cubic Rb2PdH6 [Fm-3m], [110] axis strained uniaxially by +1.6% / HSE06 hybrid DFT / calculated direct band gap 4.504 eV